{"compound": "elementary step Co(PF2)(PF3)* → Co(PF2)* + PF3* on CoAl(110) with mixed Al/Co termination", "method": "RPBE//rev-vdW-DF2", "remark": "the saddle has no imaginary mode on a rigid slab; an earlier saddle may be higher", "activation barrier from the adsorbed reactant [eV]": 0.26}
{"compound": "P21/c ZrO2 co-doped with 12.5% Y and 6.25% Ti on the cation sublattice, charge-compensated by vacancies on 3.12% of O sites", "system": "unstressed, disorder represented by a single Zr26Y4Ti2O62 quasirandom cell", "method": "r²SCAN+rVV10", "density [g/cm³]": 5.605, "effective polar phonon frequency [cm-1]": 330}
{"compound": "GaN (gallium nitride)", "system": "Pd_i", "method": "r²SCAN", "remark": "the spin is unsure; a lower state may be missing", "local moment on the Pd atom (charge +1, in its PAW sphere) [μB]": 0.32}
{"compound": "a regular Hf atom (as a self-trapping site) near the interface of amorphous HfO2 on amorphous SiO2", "system": "1.7 Å into the amorphous HfO2 from interface 1, at a site bonded to 6 O", "method": "HSE06", "remark": "one site in one model; the glass itself may hold the carrier; this method missed its lab check; includes rebonding", "vertical level above valence band of amorphous HfO2 (charge -2 to -1) [eV]": 4.24, "relaxation energy after the vertical transition (charge -2 to -1) [eV]": 1.25, "mass-weighted displacement ΔQ between the charge states (-1/-2) [amu^½ Å]": 14.4}
{"compound": "α-silicon nitride", "system": "H_i", "method": "HSE06", "remark": "a lower state may be missing; the host's gap may be too narrow", "transition level above valence band (+1/-1) [eV]": 3.69, "transition level below conduction band (+1/-1) [eV]": 2.44}
{"compound": "Zr-doped tetragonal HfO2 (P42/nmc) with 75% of the cation sites substituted", "system": "unstressed, disorder represented by a single Zr24Hf8O64 quasirandom cell", "method": "PBEsol", "calculated band gap (counting any defect levels) [eV]": 4.12}
{"compound": "gaseous TiS", "system": "name: titanium monosulfide", "method": "ωB97X-D3(BJ)", "Ti-S distance [Å]": 2.059}
{"compound": "bond scission of adsorbed Ru(C2H5)Cl(CO)3 that gives Ru(C2H4)Cl(CO)3* and H* on ruthenium (0001)", "method": "optB88-vdW//rev-vdW-DF2", "remark": "this method puts whole depositions too far uphill; a ligand is bound by another atom than usual", "reaction energy (each species adsorbed separately) [eV]": -0.52}